Computed values

Calculations on WPd6Al (P4/mmm) with r²SCAN yield a real part of the dielectric constant at a wavelength of 633 nm of 7.6 and an ε2 at 633 nm of 38. Calculations on intermetallic Mg₂PdZn (Cmcm) with r²SCAN yield a real part of the dielectric constant at a wavelength of 633 nm of -15 and an ε2 at 633 nm of 15. With r²SCAN, we obtain for TiNbNiAu (P4mm) a real part of the dielectric constant at a wavelength of 633 nm of 6.8 and an ε2 at 633 nm of 32. With r²SCAN+rVV10, we obtain for intermetallic Sr₅CaBi₄ (C2/m) a real part of the dielectric constant at a wavelength of 633 nm of 13 and an ε2 at 633 nm of 7.7.